wurtzite-structure GaN containing 12.5 at.% strontium and 12.5 at.% tin relative to total cations, stress-free, one quasi-random Ga36Sr6Sn6N48 cell / DFT (LDA) (remark: the same calculation in r2SCAN+rVV10 missed its lab check; the gap is narrow, which makes responses unsure) / high-frequency dielectric constant perpendicular to the c axis: 6.70 / electronic contribution-only relative permittivity ε_∞,33, 3 ∥ c: 6.93
wurtzite-structure AlN containing 4.17 at.% strontium and 4.17 at.% titanium relative to total cations, stress-free, one quasi-random Al44Sr2Ti2N48 cell / r2SCAN+rVV10 (remark: this method missed its lab check) / high-frequency dielectric constant perpendicular to the c axis: 4.49 / electronic contribution-only relative permittivity ε_∞,33, 3 ∥ c: 4.70
w-AlN with 25% La on the cation sublattice, ordered as complete columns parallel to c, stress-free, Al36La12N48 cell / r2SCAN+rVV10 (remark: this method missed its lab check) / high-frequency dielectric constant perpendicular to the c axis: 5.64 / electronic contribution-only relative permittivity ε_∞,33, 3 ∥ c: 5.43
wurtzite GaN containing 50 at.% scandium relative to total cations, stress-free, one quasi-random Ga24Sc24N48 cell / DFT-HSE06 (remark: the same calculation in r2SCAN+rVV10 missed its lab check) / high-frequency dielectric constant perpendicular to the c axis: 5.45 / electronic contribution-only relative permittivity ε_∞,33, 3 ∥ c: 5.66
wurtzite AlN containing 16.7 at.% yttrium relative to total cations, (0001) film at +1% biaxial strain, one quasi-random Al40Y8N48 cell / DFT-PBEsol (remark: the same calculation in r2SCAN+rVV10 missed its lab check) / high-frequency dielectric constant perpendicular to the c axis: 5.16 / electronic contribution-only relative permittivity ε_∞,33, 3 ∥ c: 5.33
wurtzite-structure Al₀.₆₇Sc₀.₃₃N containing 8.33 at.% zinc and 8.33 at.% hafnium relative to total cations, stress-free, one quasi-random Al24Sc16Hf4Zn4N48 cell / DFT-PBEsol (remark: the same calculation in r2SCAN+rVV10 missed its lab check) / high-frequency dielectric constant perpendicular to the c axis: 5.87 / electronic contribution-only relative permittivity ε_∞,33, 3 ∥ c: 6.33
wurtzite Al₀.₇₅Sc₀.₂₅N containing 2.08 at.% boron relative to total cations, stress-free, one quasi-random Al35Sc12BN48 cell / r2SCAN+rVV10 (remark: this method missed its lab check) / high-frequency dielectric constant perpendicular to the c axis: 4.82 / electronic contribution-only relative permittivity ε_∞,33, 3 ∥ c: 5.04
wurtzite Ga₀.₇₅Sc₀.₂₅N containing 8.33 at.% indium relative to total cations, stress-free, one quasi-random Ga32Sc12In4N48 cell / r2SCAN+rVV10 (remark: this method missed its lab check) / high-frequency dielectric constant perpendicular to the c axis: 5.78 / electronic contribution-only relative permittivity ε_∞,33, 3 ∥ c: 5.96
wurtzite AlN containing 2.08 at.% boron relative to total cations, stress-free, one quasi-random Al47BN48 cell / DFT-PBEsol (remark: the same calculation in r2SCAN+rVV10 missed its lab check) / high-frequency dielectric constant perpendicular to the c axis: 4.56 / electronic contribution-only relative permittivity ε_∞,33, 3 ∥ c: 4.79
wurtzite-structure AlN containing 8.33 at.% zinc and 8.33 at.% zirconium relative to total cations, (0001) film at -1% biaxial strain, one quasi-random Al40Zn4Zr4N48 cell / DFT-PBEsol (remark: the same calculation in r2SCAN+rVV10 missed its lab check) / high-frequency dielectric constant perpendicular to the c axis: 5.11 / electronic contribution-only relative permittivity ε_∞,33, 3 ∥ c: 5.46
wurtzite Al₀.₆₇Sc₀.₃₃N containing 16.7 at.% gallium relative to total cations, (0001) film at 0% biaxial strain, one quasi-random Al24Sc16Ga8N48 cell / DFT-PBEsol (remark: the same calculation in r2SCAN+rVV10 missed its lab check) / high-frequency dielectric constant perpendicular to the c axis: 5.60 / electronic contribution-only relative permittivity ε_∞,33, 3 ∥ c: 5.90
wurtzite GaN containing 8.33 at.% indium relative to total cations, (0001) film at +1% biaxial strain, one quasi-random Ga44In4N48 cell / r2SCAN+rVV10 (remark: this method missed its lab check) / high-frequency dielectric constant perpendicular to the c axis: 5.64 / electronic contribution-only relative permittivity ε_∞,33, 3 ∥ c: 5.73
wurtzite-structure AlN containing 4.17 at.% indium and 4.17 at.% lanthanum relative to total cations, stress-free, one quasi-random Al44In2La2N48 cell / DFT-r2SCAN (remark: the same calculation in r2SCAN+rVV10 missed its lab check) / high-frequency dielectric constant perpendicular to the c axis: 4.52 / electronic contribution-only relative permittivity ε_∞,33, 3 ∥ c: 4.67
wurtzite ZnO with Mg on 50% of the cation sites, with the dopants filling adjacent basal planes in turn, stress-free, Zn24Mg24O48 cell / DFT (LDA) (remark: the same calculation in r2SCAN+rVV10 missed its lab check) / high-frequency dielectric constant perpendicular to the c axis: 3.80 / electronic contribution-only relative permittivity ε_∞,33, 3 ∥ c: 3.70
wurtzite-structure ZnO containing 4.17 at.% sodium and 4.17 at.% indium relative to total cations, stress-free, one quasi-random Zn44Na2In2O48 cell / DFT (LDA) (remark: the same calculation in r2SCAN+rVV10 missed its lab check) / high-frequency dielectric constant perpendicular to the c axis: 5.14 / electronic contribution-only relative permittivity ε_∞,33, 3 ∥ c: 5.17
wurtzite AlN containing 16.7 at.% boron relative to total cations, (0001) film at +1% biaxial strain, one quasi-random Al40B8N48 cell / DFT (LDA) (remark: the same calculation in r2SCAN+rVV10 missed its lab check) / high-frequency dielectric constant perpendicular to the c axis: 4.63 / electronic contribution-only relative permittivity ε_∞,33, 3 ∥ c: 4.80
wurtzite GaN containing 16.7 at.% boron relative to total cations, (0001) film at -3% biaxial strain, one quasi-random Ga40B8N48 cell / DFT-PBEsol (remark: the same calculation in r2SCAN+rVV10 missed its lab check) / high-frequency dielectric constant perpendicular to the c axis: 5.57 / electronic contribution-only relative permittivity ε_∞,33, 3 ∥ c: 6.17
wurtzite Ga₀.₇₅Sc₀.₂₅N containing 8.33 at.% yttrium relative to total cations, stress-free, one quasi-random Ga32Sc12Y4N48 cell / DFT-r2SCAN (remark: the same calculation in r2SCAN+rVV10 missed its lab check) / high-frequency dielectric constant perpendicular to the c axis: 5.82 / electronic contribution-only relative permittivity ε_∞,33, 3 ∥ c: 5.94
O-doped wurtzite Ga₀.₇₅Sc₀.₂₅N with O on 6.25% of anion sites and charge-compensating vacancies on 2.08% of cation sites, stress-free, one quasi-random Ga35Sc12N45O3 cell / DFT-HSE06 (remark: the same calculation in r2SCAN+rVV10 missed its lab check) / high-frequency dielectric constant perpendicular to the c axis: 5.16 / electronic contribution-only relative permittivity ε_∞,33, 3 ∥ c: 5.27
wurtzite AlN containing 8.33 at.% boron relative to total cations, (0001) film at +2% biaxial strain, one quasi-random Al44B4N48 cell / r2SCAN+rVV10 (remark: this method missed its lab check) / high-frequency dielectric constant perpendicular to the c axis: 4.33 / electronic contribution-only relative permittivity ε_∞,33, 3 ∥ c: 4.46
wurtzite AlN with Lu on 16.7% of the cation sites, (0001) film at 0% biaxial strain, one quasi-random Al40Lu8N48 cell / r2SCAN+rVV10 (remark: this method missed its lab check) / high-frequency dielectric constant perpendicular to the c axis: 4.63 / electronic contribution-only relative permittivity ε_∞,33, 3 ∥ c: 4.81
wurtzite GaN containing 25 at.% scandium relative to total cations, (0001) film at +2% biaxial strain, one quasi-random Ga36Sc12N48 cell / DFT-r2SCAN (remark: the same calculation in r2SCAN+rVV10 missed its lab check) / high-frequency dielectric constant perpendicular to the c axis: 5.78 / electronic contribution-only relative permittivity ε_∞,33, 3 ∥ c: 5.88
wurtzite GaN with Mg on 8.33% of the cation sites and O on 8.33% of the anion sites, stress-free, one quasi-random Ga44Mg4N44O4 cell / DFT-HSE06 (remark: the same calculation in r2SCAN+rVV10 missed its lab check) / high-frequency dielectric constant perpendicular to the c axis: 4.89 / electronic contribution-only relative permittivity ε_∞,33, 3 ∥ c: 5.02
wurtzite-structure AlN containing 8.33 at.% zinc and 4.17 at.% tantalum relative to total cations, stress-free, one quasi-random Al42Zn4Ta2N48 cell / DFT-HSE06 (remark: the same calculation in r2SCAN+rVV10 missed its lab check) / high-frequency dielectric constant perpendicular to the c axis: 4.39 / electronic contribution-only relative permittivity ε_∞,33, 3 ∥ c: 4.57
wurtzite-structure GaN containing 25 at.% calcium and 12.5 at.% tantalum relative to total cations, stress-free, one quasi-random Ga30Ca12Ta6N48 cell / DFT-PBEsol (remark: the same calculation in r2SCAN+rVV10 missed its lab check) / high-frequency dielectric constant perpendicular to the c axis: 6.42 / electronic contribution-only relative permittivity ε_∞,33, 3 ∥ c: 6.42
wurtzite GaN containing 50 at.% scandium relative to total cations, (0001) film at +2% biaxial strain, one quasi-random Ga24Sc24N48 cell / DFT-PBEsol (remark: the same calculation in r2SCAN+rVV10 missed its lab check) / high-frequency dielectric constant perpendicular to the c axis: 6.55 / electronic contribution-only relative permittivity ε_∞,33, 3 ∥ c: 6.94
wurtzite-structure AlN containing 16.7 at.% boron and 16.7 at.% yttrium relative to total cations, stress-free, one quasi-random Al32B8Y8N48 cell / r2SCAN+rVV10 (remark: this method missed its lab check) / high-frequency dielectric constant perpendicular to the c axis: 4.94 / electronic contribution-only relative permittivity ε_∞,33, 3 ∥ c: 5.00
wurtzite Al₀.₇₅Sc₀.₂₅N containing 16.7 at.% lanthanum relative to total cations, (0001) film at -2% biaxial strain, one quasi-random Al28Sc12La8N48 cell / r2SCAN+rVV10 (remark: this method missed its lab check) / high-frequency dielectric constant perpendicular to the c axis: 5.71 / electronic contribution-only relative permittivity ε_∞,33, 3 ∥ c: 5.83
wurtzite AlN with Ca on 4.17% of the cation sites and V on 2.08% of the cation sites, stress-free, one quasi-random Al45Ca2VN48 cell / DFT-PBEsol (remark: the same calculation in r2SCAN+rVV10 missed its lab check) / high-frequency dielectric constant perpendicular to the c axis: 4.85 / electronic contribution-only relative permittivity ε_∞,33, 3 ∥ c: 5.13
wurtzite ZnO with Na on 4.17% of the cation sites and Al on 4.17% of the cation sites, stress-free, one quasi-random Zn44Na2Al2O48 cell / DFT-PBEsol (remark: the same calculation in r2SCAN+rVV10 missed its lab check) / high-frequency dielectric constant perpendicular to the c axis: 4.91 / electronic contribution-only relative permittivity ε_∞,33, 3 ∥ c: 4.97
wurtzite Al0.67Sc0.33N with Ga on 25% of the cation sites, stress-free, one quasi-random Al20Sc16Ga12N48 cell / DFT-HSE06 (remark: the same calculation in r2SCAN+rVV10 missed its lab check) / high-frequency dielectric constant perpendicular to the c axis: 4.96 / electronic contribution-only relative permittivity ε_∞,33, 3 ∥ c: 5.16
wurtzite AlN with Li on 4.17% of the cation sites and Hf on 8.33% of the cation sites, stress-free, one quasi-random Al42Hf4Li2N48 cell / DFT-HSE06 (remark: the same calculation in r2SCAN+rVV10 missed its lab check) / high-frequency dielectric constant perpendicular to the c axis: 4.37 / electronic contribution-only relative permittivity ε_∞,33, 3 ∥ c: 4.57